Calculations on the (110) surface of BiF3 (Cmcm) (13.7 Å film) with r²SCAN+D4+SOC yield an EA of 3.3 eV.
With EAM (force field), we obtain for the Pd4AuCu(101) surface (P4/mmm) (10.7 Å thick) a surface energy σ of 1.6 J m⁻².
With DFT-PBEsol, we obtain for Y4Au3Zn (P4/mmm) a compression modulus of 87 GPa.
Calculations on a neutral Cu antisite on the Ni site (6-fold site) in CuCo3Ni2S8 (R3m) (supercell of 28 atoms) with r²SCAN+rVV10 yield an electronic DOS in a window of about ±0.4 eV centered on the Fermi energy of 0.496 states/eV per atom.
Calculations on the HfRu2Ge(110) surface (Fm-3m) (8.8 Å thick) with DFT-PBEsol yield a surface energy σ of 2.3 J m⁻².
Calculations on Mn substituting for Cu in SrYCuSe3 (Cmcm) (1 in 6) with MACE-MPA-0 (machine-learned potential) yield a substitution energy E_sub of 0.5 eV.
With PET-OMat-S (machine-learned potential), we obtain for HfZrAl3 (C2) a cell volume per atom of 19 Å³/atom.
Calculations on the (110) surface of Rh8Al (I4/mmm) (11.3 Å film) with r²SCAN+D3(BJ) yield an electronic DOS in a window of about ±0.2 eV centered on the Fermi energy of 1.357 states/eV per atom.
Calculations on a S substitutional on O (2-fold site) in Al5N3O3 (Pmm2) (1/12 substitution) with hybrid DFT (HSE06) yield a calculated max. energy gap near E_F of 3.857 eV and a calculated energy gap between occupied and unoccupied states of 3.857 eV.
With HSEsol, we obtain for a film, in (100) orientation, of CsBi2F7 (with a thickness of about 7 Å, orientation given in the ordered crystal's own axes) a calculated E_g of 5.0 eV.
Calculations on a Cd substitutional on Zn (5-fold site) in SrRh2Zn2 (Fmmm) (1/12 substitution) with DFT (r2SCAN) yield an electronic DOS in a window of about ±0.4 eV centered on the Fermi energy of 0.574 states/eV per atom.
Calculations on Ge substituting for In (next to 4 As) in In2PAs (Pmn21) (1 in 16) with DD-r²SCANH yield a calculated max. energy gap near E_F of 0.418 eV and a calculated energy gap between occupied and unoccupied states of 0.000 eV.
With N12, we obtain for Sr substituting for Na (site 1 of 2) in Na2MnSiO4 (Pc) (1 in 8) (remark: doubtful: the moment doesn't fit the electron count, so bands are partly filled on this k-mesh) a net μ_spin per cell of 19.22 μB and a maximum site-projected spin moment of 4.268 μB.
Calculations on IrAl3 (Pnma) with rMS-RPBEl (remark: doubtful: it includes the strain energy of another functional's geometry) yield a formation enthalpy of -0.7 eV per atom.
Calculations on the Ti7Rh(100) surface (Immm) (7.7 Å thick) with MACE-MPA-0 (machine-learned potential) yield a surface energy σ of 1.9 J m⁻².
Calculations on the BaTiS4(001) surface (C2/c) (13.9 Å thick) with r²SCAN+D3(BJ) yield an EA of 3.9 eV.